DFT results

formula & space group & case & theory & result \\
\hline
LiVS$_2$ & No. 12 & - & PBEsol & total magnetic moment per atom 0.00 μB per atom \\
Pt$_2$CuZn & No. 139 & - & LDA & average DOS within approximately ±0.2 eV of the Fermi level 0.359 states/eV per atom; mean Fermi velocity ⟨v$_F$⟩ 7.851 10⁵ m/s \\
TiPt$_2$Al & No. 123 & -1% biaxial strain in the (001) plane & r2SCAN & out-of-plane strain ε$_⊥$ for the (001) orientation 1.346 % \\
GeSiC & No. 46 & - & PET-OMat-S (machine-learned potential) & average volume per atom 14.1 Å^3/atom \\